First-principles data

Formula & Space group & System & Functional & Remark & Relative energy E$_{rel}$ (reference: Cmcm structure) [meV/atom] \\
\hline
vanadium monocarbide & P6$_{3}$/mmc & started as wurtzite & WC & doubtful: it includes the strain energy of another functional's geometry & -302.1 \\
V$_{3}$C & Pmmn & - & AM05 & doubtful: it includes the strain energy of another functional's geometry & 46.82 \\
CuAl & Pm$\bar{3}$m & - & EAM (force field) & - & -10.66 \\
scandium disilicide & Fm$\bar{3}$m & - & HSE06 & doubtful: it includes the strain energy of another functional's geometry & 696.5 \\
NbIr$_{2}$Co & P4/mmm & - & RPA@r²SCAN & - & 28.80 \\